Compound & Space group & System & Functional & Remark & Effective mode energy in charge state +4, one-dimensional +4/+3 configuration coordinate [meV] & Reorganisation energy λ for q = +3, starting at the q = +4 equilibrium geometry [eV] & Huang–Rhys factor for lattice relaxation after the charge-state change +4 → +3, evaluated in charge state +3 & Effective mode energy in charge state +3, one-dimensional +4/+3 configuration coordinate [meV] & Emission FWHM at 0 K for electron capture in charge state +4 [eV] \\
\hline
monoclinic ZrO2 & P2_1/c & N interstitial (N_{i}), spin magnetic moments of 1 and 0 μB in charge states +4 and +3, respectively, metastable in charge state +3 & r²SCAN & one charge is never the lowest (negative U); such values missed their lab check & 47 & 1.74 & 31 & 53 & 0.73 \\